- 5-atom W cluster on TiN(111), with a full layer of O in the places of the next N, and H on one O in three, energetically best arrangement flat on the substrate: r²SCAN+rVV10 (remark: an idealized termination; the flat form isn't level) d_min(W-W) in the cluster 2.33 Å, shortest distance to a surface O atom 1.97 Å, cluster net charge from Bader analysis 1.75 e, sum of the Hirshfeld spin moments of the cluster atoms 0.6 Bohr magnetons, binding energy of the cluster to the surface, relative to the free cluster in the same frozen geometry (positive if bound) 6.35 eV
- a 5-atom W cluster on Ag(111), lowest heaped or upright form: r²SCAN+rVV10 d_min(W-W) in the cluster 2.33 Å, shortest distance to a surface Ag atom 2.71 Å, cluster net charge from Bader analysis 0.98 e, sum of the Hirshfeld spin moments of the cluster atoms 0.5 Bohr magnetons, binding energy of the cluster to the surface, relative to the free cluster in the same frozen geometry (positive if bound) 7.34 eV
- W_6 cluster on the clean AlN(10-10) surface, energetically best mounded or standing shape: r²SCAN+rVV10 d_min(W-W) in the cluster 2.31 Å, shortest distance to a surface N atom 2.00 Å, cluster net charge from Bader analysis 0.44 e, sum of the Hirshfeld spin moments of the cluster atoms 0.1 Bohr magnetons, binding energy of the cluster to the surface, relative to the free cluster in the same frozen geometry (positive if bound) 11.68 eV
- 5-atom W cluster on the bare α-MoO3(010) surface, energetically best mounded or standing shape: r²SCAN+rVV10 (remark: may include a change of the surface itself; an atom lies within the surface) d_min(W-W) in the cluster 2.43 Å, shortest distance to a surface O atom 1.89 Å, cluster net charge from Bader analysis 6.14 e, sum of the Hirshfeld spin moments of the cluster atoms 0.2 Bohr magnetons, binding energy of the cluster to the surface, relative to the free cluster in the same frozen geometry (positive if bound) 20.35 eV
- W_4 cluster on the clean wurtzite ZnO(10-10) surface, energetically best arrangement flat on the substrate: r²SCAN+rVV10 d_min(W-W) in the cluster 2.28 Å, shortest distance to a surface O atom 2.02 Å, cluster net charge from Bader analysis 1.64 e, sum of the Hirshfeld spin moments of the cluster atoms 0.0 Bohr magnetons, binding energy of the cluster to the surface, relative to the free cluster in the same frozen geometry (positive if bound) 7.97 eV
- W_5/ML-MoTe2 (ML = monolayer), energetically best arrangement flat on the substrate: r²SCAN+rVV10 (remark: the program warned about an electronic state; the flat form isn't level) d_min(W-W) in the cluster 2.22 Å, shortest distance to a surface Te atom 2.69 Å, cluster net charge from Bader analysis 0.95 e, sum of the Hirshfeld spin moments of the cluster atoms 0.4 Bohr magnetons, binding energy of the cluster to the surface, relative to the free cluster in the same frozen geometry (positive if bound) 4.52 eV
- a 5-atom W cluster on monolayer 1T-HfS2, lowest heaped or upright form: r²SCAN+rVV10 d_min(W-W) in the cluster 2.44 Å, shortest distance to a surface S atom 2.24 Å, cluster net charge from Bader analysis 1.90 e, sum of the Hirshfeld spin moments of the cluster atoms 0.1 Bohr magnetons, binding energy of the cluster to the surface, relative to the free cluster in the same frozen geometry (positive if bound) 8.28 eV
- a 5-atom W cluster on Ta(110), lowest flat-lying form: r²SCAN+rVV10 d_min(W-W) in the cluster 2.49 Å, shortest distance to a surface Ta atom 2.47 Å, cluster net charge from Bader analysis -2.02 e, sum of the Hirshfeld spin moments of the cluster atoms 0.0 Bohr magnetons, binding energy of the cluster to the surface, relative to the free cluster in the same frozen geometry (positive if bound) 21.78 eV
- W_2 cluster on a 1T-PtSe2 monolayer, energetically best mounded or standing shape: r²SCAN+rVV10 d_min(W-W) in the cluster 2.21 Å, shortest distance to a surface Se atom 2.54 Å, cluster net charge from Bader analysis 0.66 e, sum of the Hirshfeld spin moments of the cluster atoms 1.4 Bohr magnetons, binding energy of the cluster to the surface, relative to the free cluster in the same frozen geometry (positive if bound) 2.61 eV
- W_3 cluster on the clean GaAs(110) surface, most stable structure found, including reactions with the surface: r²SCAN+rVV10 (remark: it reacts with the surface, and a lower structure may well be missing) d_min(W-W) in the cluster 2.38 Å, shortest distance to a surface As atom 2.47 Å, cluster net charge from Bader analysis 1.32 e, sum of the Hirshfeld spin moments of the cluster atoms 0.0 Bohr magnetons, binding energy of the cluster to the surface, relative to the free cluster in the same frozen geometry (positive if bound) 10.03 eV
- 4-atom W cluster on the Mo(110) surface, energetically best arrangement flat on the substrate: r²SCAN+rVV10 d_min(W-W) in the cluster 2.55 Å, shortest distance to a surface Mo atom 2.51 Å, cluster net charge from Bader analysis -0.49 e, sum of the Hirshfeld spin moments of the cluster atoms 0.0 Bohr magnetons, binding energy of the cluster to the surface, relative to the free cluster in the same frozen geometry (positive if bound) 16.87 eV
- 5-atom W cluster on the Ti(0001) surface, energetically best mounded or standing shape: DFT (PBEsol) (remark: the program warned about an electronic state; the slab's magnetism may be an artefact) d_min(W-W) in the cluster 2.43 Å, shortest distance to a surface Ti atom 2.43 Å, sum of the Hirshfeld spin moments of the cluster atoms 0.0 Bohr magnetons, binding energy of the cluster to the surface, relative to the free cluster in the same frozen geometry (positive if bound) 18.57 eV
- W_6 cluster on the clean MgO(100) surface, energetically best mounded or standing shape: r²SCAN+rVV10 d_min(W-W) in the cluster 2.29 Å, shortest distance to a surface O atom 2.08 Å, cluster net charge from Bader analysis -0.15 e, sum of the Hirshfeld spin moments of the cluster atoms 0.0 Bohr magnetons, binding energy of the cluster to the surface, relative to the free cluster in the same frozen geometry (positive if bound) 4.60 eV
- W_5 on β-Si3N4(10-10) (4.5 NH2 nm⁻² and 4.5 NH nm⁻²), energetically best mounded or standing shape: r²SCAN+rVV10 d_min(W-W) in the cluster 2.32 Å, shortest distance to a surface N atom 2.28 Å, cluster net charge from Bader analysis 0.14 e, sum of the Hirshfeld spin moments of the cluster atoms 0.1 Bohr magnetons, binding energy of the cluster to the surface, relative to the free cluster in the same frozen geometry (positive if bound) 5.10 eV
- a 2-atom W cluster on bare tetragonal W2N(001), of the β-Mo2N type, lowest flat-lying form: DFT (PBEsol) (remark: the surface is metastable, as it has a lower form) d_min(W-W) in the cluster 2.53 Å, shortest distance to a surface N atom 1.97 Å, cluster net charge from Bader analysis 0.05 e, sum of the Hirshfeld spin moments of the cluster atoms 0.6 Bohr magnetons, binding energy of the cluster to the surface, relative to the free cluster in the same frozen geometry (positive if bound) 10.10 eV
- W_3/SiO2(101) (α-cristobalite, 4.9 Si-CH3 nm⁻²), energetically best mounded or standing shape: r²SCAN+rVV10 d_min(W-W) in the cluster 2.23 Å, shortest distance to a surface H atom 2.00 Å, cluster net charge from Bader analysis 0.16 e, sum of the Hirshfeld spin moments of the cluster atoms 0.0 Bohr magnetons, binding energy of the cluster to the surface, relative to the free cluster in the same frozen geometry (positive if bound) 1.03 eV
- a 4-atom W cluster on fluorinated α-Al2O3(0001), with 15.3 bridging F per nm², lowest flat-lying form: r²SCAN+rVV10 (remark: the flat form isn't level) d_min(W-W) in the cluster 2.25 Å, shortest distance to a surface F atom 2.67 Å, cluster net charge from Bader analysis 0.10 e, sum of the Hirshfeld spin moments of the cluster atoms 0.0 Bohr magnetons, binding energy of the cluster to the surface, relative to the free cluster in the same frozen geometry (positive if bound) 0.50 eV
- 2-atom tungsten cluster on the (110) surface of silicon, each top Si atom capped by one H, most stable structure found, including reactions with the surface: r²SCAN+rVV10 (remark: it reacts with the surface, and a lower structure may well be missing) d_min(W-W) in the cluster 2.54 Å, shortest distance to a surface H atom 1.70 Å, cluster net charge from Bader analysis 1.01 e, sum of the Hirshfeld spin moments of the cluster atoms 0.0 Bohr magnetons, binding energy of the cluster to the surface, relative to the free cluster in the same frozen geometry (positive if bound) 7.43 eV
- 4-atom W cluster on the Rh(111) surface, energetically best arrangement flat on the substrate: DFT (PBEsol) d_min(W-W) in the cluster 2.50 Å, shortest distance to a surface Rh atom 2.48 Å, cluster net charge from Bader analysis 1.59 e, sum of the Hirshfeld spin moments of the cluster atoms 0.0 Bohr magnetons, binding energy of the cluster to the surface, relative to the free cluster in the same frozen geometry (positive if bound) 15.36 eV
- W4 on θ-TaN(0001) terminated by a full NH layer in place of the next N, energetically best arrangement flat on the substrate: DFT (PBEsol) (remark: an idealized termination; the flat form isn't level) d_min(W-W) in the cluster 2.30 Å, shortest distance to a surface N atom 1.99 Å, cluster net charge from Bader analysis 1.97 e, sum of the Hirshfeld spin moments of the cluster atoms 0.9 Bohr magnetons, binding energy of the cluster to the surface, relative to the free cluster in the same frozen geometry (positive if bound) 5.58 eV
- W_2/ML-MoS2 (ML = monolayer), energetically best arrangement flat on the substrate: r²SCAN+rVV10 d_min(W-W) in the cluster 2.42 Å, shortest distance to a surface S atom 2.21 Å, cluster net charge from Bader analysis 1.41 e, sum of the Hirshfeld spin moments of the cluster atoms 0.0 Bohr magnetons, binding energy of the cluster to the surface, relative to the free cluster in the same frozen geometry (positive if bound) 3.42 eV
- a 5-atom W cluster on bare ZrN(100), lowest flat-lying form: r²SCAN+rVV10 d_min(W-W) in the cluster 2.45 Å, shortest distance to a surface N atom 2.00 Å, cluster net charge from Bader analysis -0.41 e, sum of the Hirshfeld spin moments of the cluster atoms 2.8 Bohr magnetons, binding energy of the cluster to the surface, relative to the free cluster in the same frozen geometry (positive if bound) 15.52 eV
- W_2/ML-MoSe2 (ML = monolayer), energetically best arrangement flat on the substrate: r²SCAN+rVV10 d_min(W-W) in the cluster 2.14 Å, shortest distance to a surface Se atom 2.60 Å, cluster net charge from Bader analysis 0.53 e, sum of the Hirshfeld spin moments of the cluster atoms 0.2 Bohr magnetons, binding energy of the cluster to the surface, relative to the free cluster in the same frozen geometry (positive if bound) 1.92 eV
- 4-atom W cluster on the Cu(111) surface, energetically best arrangement flat on the substrate: r²SCAN+rVV10 d_min(W-W) in the cluster 2.37 Å, shortest distance to a surface Cu atom 2.54 Å, cluster net charge from Bader analysis 0.79 e, sum of the Hirshfeld spin moments of the cluster atoms 0.0 Bohr magnetons, binding energy of the cluster to the surface, relative to the free cluster in the same frozen geometry (positive if bound) 9.44 eV
- 5-atom W cluster on the Ru(0001) surface, energetically best arrangement flat on the substrate: r²SCAN+rVV10 d_min(W-W) in the cluster 2.44 Å, shortest distance to a surface Ru atom 2.40 Å, cluster net charge from Bader analysis 1.51 e, sum of the Hirshfeld spin moments of the cluster atoms 0.0 Bohr magnetons, binding energy of the cluster to the surface, relative to the free cluster in the same frozen geometry (positive if bound) 20.43 eV
- a 6-atom W cluster on monolayer WSe2, lowest flat-lying form: r²SCAN+rVV10 d_min(W-W) in the cluster 2.24 Å, shortest distance to a surface Se atom 2.50 Å, cluster net charge from Bader analysis 1.07 e, sum of the Hirshfeld spin moments of the cluster atoms 0.5 Bohr magnetons, binding energy of the cluster to the surface, relative to the free cluster in the same frozen geometry (positive if bound) 4.61 eV
- 5-atom W cluster on the Al(111) surface, energetically best mounded or standing shape: r²SCAN+rVV10 d_min(W-W) in the cluster 2.39 Å, shortest distance to a surface Al atom 2.55 Å, sum of the Hirshfeld spin moments of the cluster atoms 0.0 Bohr magnetons, binding energy of the cluster to the surface, relative to the free cluster in the same frozen geometry (positive if bound) 11.31 eV
- cluster of 6 W atoms on the bare monoclinic HfO2(-111) surface, energetically best mounded or standing shape: r²SCAN+rVV10 d_min(W-W) in the cluster 2.33 Å, shortest distance to a surface O atom 2.08 Å, cluster net charge from Bader analysis 0.91 e, sum of the Hirshfeld spin moments of the cluster atoms 1.6 Bohr magnetons, binding energy of the cluster to the surface, relative to the free cluster in the same frozen geometry (positive if bound) 9.09 eV